DFT results

We ran r²SCAN on Cr2MoCo [Fm-3m, cubic] (remark: doubtful) and found that its average volume per atom is 13 Å3/atom.
We ran DFT-LDA on Mg2HgGe [Fm-3m] and found that its average volume per atom is 19 Å3/atom.